Computed values

With r2SCAN+rVV10//rev-vdW-DF2, we obtain for the Rh(100) surface with a cyclopentadienyl adlayer (A = 1.82 nm²) (remark: not checked against measurements; a forced packing, past saturation) a mean formation energy per adsorbate (3.9 per nm², against CH4(g) and H2(g)) of 4.64 eV.
Calculations on an adlayer of CH3CH(CH2)CH3 on Al-terminated D023-ZrAl3(110) (A = 1.47 nm²) with optB88-vdW//rev-vdW-DF2 (remark: not checked against measurements) yield a mean formation energy per adsorbate (0.7 per nm², against CH4(g) and H2(g)) of 1.93 eV, a mean formation energy per adsorbate (1.4 per nm², against CH4(g) and H2(g)) of 1.92 eV, a mean formation energy per adsorbate (2.0 per nm², against CH4(g) and H2(g)) of 1.88 eV, a mean formation energy per adsorbate (2.7 per nm², against CH4(g) and H2(g)) of 1.89 eV, a mean formation energy per adsorbate (3.4 per nm², against CH4(g) and H2(g)) of 1.88 eV and a mean formation energy per adsorbate (4.1 per nm², against CH4(g) and H2(g)) of 1.88 eV.
Calculations on an adlayer of CH on Al/Cu-terminated η2-CuAl(001) (axes b < c < a) (1.23 nm² cell) with rev-vdW-DF2 (remark: not checked against measurements) yield a mean formation energy per adsorbate (0.8 per nm², against CH4(g) and H2(g)) of 1.37 eV and a mean formation energy per adsorbate (4.1 per nm², against CH4(g) and H2(g)) of 1.42 eV.
With optB88-vdW//rev-vdW-DF2, we obtain for a CH3CH(CH2)CH3 overlayer on the Al/Cu-terminated θ-CuAl2(101) surface (A = 1.41 nm²) (remark: not checked against measurements; the surface itself rearranges; at best metastable in rev-vdW-DF2; may be far too high, as forms that rebuild the surface were set aside) a mean formation energy per adsorbate (6.4 per nm², against CH4(g) and H2(g)) of 2.92 eV.
With optB88-vdW//rev-vdW-DF2, we obtain for CH3O adlayer on Al-terminated NiAl(100) (A = 1.0 nm²) (remark: not checked against measurements) a mean formation energy per adsorbate (1.0 per nm², against CH4(g), H2O(g) and H2(g)) of -0.98 eV, a mean formation energy per adsorbate (4.0 per nm², against CH4(g), H2O(g) and H2(g)) of -0.92 eV, a mean formation energy per adsorbate (6.0 per nm², against CH4(g), H2O(g) and H2(g)) of -0.88 eV, a mean formation energy per adsorbate (7.0 per nm², against CH4(g), H2O(g) and H2(g)) of -0.83 eV, a mean formation energy per adsorbate (8.0 per nm², against CH4(g), H2O(g) and H2(g)) of -0.77 eV and a mean formation energy per adsorbate (9.0 per nm², against CH4(g), H2O(g) and H2(g)) of -0.69 eV.
Calculations on CH3O on Ir(100) (A = 1.19 nm²) with rev-vdW-DF2 yield a mean formation energy per adsorbate (8.4 per nm², against CH4(g), H2O(g) and H2(g)) of 0.92 eV and a mean formation energy per adsorbate (10.1 per nm², against CH4(g), H2O(g) and H2(g)) of 1.16 eV.
Calculations on fluorine adatom layer on the RuAl(110) surface exposing both aluminum and ruthenium (A = 1.01 nm²) with optB88-vdW//rev-vdW-DF2 (remark: not checked against measurements) yield a mean formation energy per adsorbate (1.0 per nm², against F2(g)) of -3.66 eV, a mean formation energy per adsorbate (3.9 per nm², against F2(g)) of -3.70 eV, a mean formation energy per adsorbate (5.9 per nm², against F2(g)) of -3.72 eV, a mean formation energy per adsorbate (7.9 per nm², against F2(g)) of -3.68 eV and a mean formation energy per adsorbate (9.9 per nm², against F2(g)) of -3.66 eV.
Calculations on an ethylcyclopentadienyl adlayer on the mixed Co/Si-terminated CoSi2(110) surface (A = 1.21 nm²) with RPBE//rev-vdW-DF2 (remark: not checked against measurements) yield a mean formation energy per adsorbate (0.8 per nm², against CH4(g) and H2(g)) of 8.15 eV, a mean formation energy per adsorbate (1.6 per nm², against CH4(g) and H2(g)) of 8.25 eV, a mean formation energy per adsorbate (2.5 per nm², against CH4(g) and H2(g)) of 8.50 eV, a mean formation energy per adsorbate (3.3 per nm², against CH4(g) and H2(g)) of 8.87 eV and a mean formation energy per adsorbate (4.9 per nm², against CH4(g) and H2(g)) of 9.30 eV.